DFT results

| formula | case | theory | remark | result |
|---|---|---|---|---|
| cleavage of the Si–N bond of the silicon nitride cluster model Si(NH<sub>2</sub>)<sub>2</sub>F-NHSiH<sub>3</sub> by H<sub>3</sub>PO<sub>4</sub> in aqueous solution | 1 further explicit water, etchant at 1 mol/L, associative path | ωB97M-V/C-PCM//B3LYP-D4 | this method missed its lab check; in ωB97M-V/SMD it lies below a neighboring minimum, so is no barrier from that side | Gibbs energy of the fourth transition state relative to the separated reactants (H transfer, 25 °C) -67.8 kJ/mol; Gibbs energy of the fifth transition state relative to the separated reactants (H transfer, 25 °C) -70.7 kJ/mol |
| H<sub>2</sub>O<sub>2</sub>-induced oxidation in water of the Ge–Sn linkage in a GeF<sub>3</sub>–SnH<sub>3</sub> cluster representing GeSn | 3 further explicit waters, etchant at 1 mol/L, multistep oxidation | LC-ωPBE-D3(BJ)/SMD//B3LYP-D4 | this method missed its lab check | Gibbs energy of the fourth transition state relative to the separated reactants (Sn-O forms and Sn-O breaks, 25 °C) 80.3 kJ/mol; Gibbs energy of the fourth intermediate relative to the separated reactants (with the bond broken and nothing in its place, 25 °C) 54.7 kJ/mol; Gibbs energy of the fifth transition state relative to the separated reactants (Ge-O forms and O-O breaks, 25 °C) 127.1 kJ/mol; Gibbs energy of the product complex relative to the separated reactants (25 °C) -362.1 kJ/mol |
| the aqueous cleavage of the Si-N bond of Si(NH2)2-NH in the ring Si(NH2)2NH(SiH2NH)2 (a cluster model of silicon nitride) by acid hydrolysis with H3O⁺ | 3 further explicit waters, etchant at 1 mol/L, associative path | PBE0-D3(BJ)/SMD//B3LYP-D4 | this method missed its lab check; in ωB97M-V/SMD it lies below a neighboring minimum, so is no barrier from that side | Gibbs energy of the fourth transition state relative to the separated reactants (H transfer, 25 °C) -4.9 kJ/mol; Gibbs energy of the fifth transition state relative to the separated reactants (H transfer, 25 °C) -3.6 kJ/mol |
| splitting of the Si–O linkage of Si(OSiH<sub>3</sub>)<sub>2</sub>(NH<sub>2</sub>)-OSiH<sub>3</sub> (a molecular model of silicon oxynitride) by HF acting with the H<sub>3</sub>O⁺ cation in aqueous media | 3 further explicit waters, etchant at 1 mol/L, its parts already together, associative path | PBE0-D3(BJ)/SMD//B3LYP-D4 | this method missed its lab check | Gibbs energy of the fourth transition state relative to the separated reactants (Si-O breaks, 25 °C) -2.3 kJ/mol; Gibbs energy of the product complex relative to the separated reactants (25 °C) -26.9 kJ/mol |
| Si–N scission of a water-solvated silicon nitride cluster (Si(NHSiH<sub>3</sub>)(NH<sub>2</sub>)<sub>2</sub>-NHSiH<sub>3</sub>) by HF in combination with the H<sub>3</sub>O⁺ cation | 3 further explicit waters, etchant at 1 mol/L, its parts already together, associative path | r2SCAN-D4/SMD//B3LYP-D4 | this method missed its lab check | Gibbs energy of the fourth transition state relative to the separated reactants (2 H transfers, 25 °C) -64.1 kJ/mol; Gibbs energy of the fourth intermediate relative to the separated reactants (adduct, 25 °C) -123.1 kJ/mol; Gibbs energy of the fifth transition state relative to the separated reactants (Si-N breaks, 25 °C) -89.2 kJ/mol; Gibbs energy of the product complex relative to the separated reactants (25 °C) -133.0 kJ/mol |
| aqueous silicon nitride etch step in which water breaks the Si-N bond of the model cluster Si(NHSiH<sub>3</sub>)<sub>2</sub>F-NHSiH<sub>3</sub> with the help of ethylene diamine | 3 further explicit waters, etchant at 1 mol/L, associative path | LC-ωPBE-D3(BJ)/SMD//B3LYP-D4 | this method missed its lab check | Gibbs energy of the fourth transition state relative to the separated reactants (Si-N breaks and H transfer, 25 °C) 14.6 kJ/mol; Gibbs energy of the product complex relative to the separated reactants (25 °C) -15.0 kJ/mol |
| cleavage of the Si–Ge bond by aqueous HF<sub>2</sub>⁻ in the SiH<sub>2</sub>F-GeH<sub>3</sub> cluster model of SiGe | 3 further explicit waters, etchant at 1 mol/L, associative path | ωB97M-V/C-PCM//B3LYP-D4 | this method missed its lab check; in ωB97M-V/SMD it lies below a neighboring minimum, so is no barrier from that side | Gibbs energy of the fourth transition state relative to the separated reactants (2 H transfers, 25 °C) 23.5 kJ/mol |
| reaction of the HF2⁻ anion with NbO(OH)2–ONbO(OH)2 (model compound for Nb2O5) that cleaves the Nb–O linkage in water | 3 further explicit waters, etchant at 1 mol/L, a path on which the metal first binds the new group | PBE0-D3(BJ)/SMD//B3LYP-D4 | this method missed its lab check; includes the metal's uptake of water; the metal may hold too few waters; forms with a further bridge, which can be much lower, were left out | Gibbs energy of the fourth transition state relative to the separated reactants (Nb-O breaks, 25 °C) -30.0 kJ/mol; Gibbs energy of the product complex relative to the separated reactants (25 °C) -34.9 kJ/mol |